trigonal ScPbIO6(11-20) (P312, No. 149), 10.7 Å thick film
functional: mBEEF
electron affinity χ: 5.1 eV

In5As2Sb3 (Imm2), (010) surface, 11.2 Å film
functional: HSE06
electron affinity χ: 4.1 eV

monoclinic Na2TiO3(001) (C2/c, No. 15), 10.0 Å thick film
functional: r²SCAN
electron affinity χ: 1.5 eV

orthorhombic CdHg2SeTe2(010) (Cmc21, No. 36), 3.9 Å thick film
functional: HSE06
electron affinity χ: 3.8 eV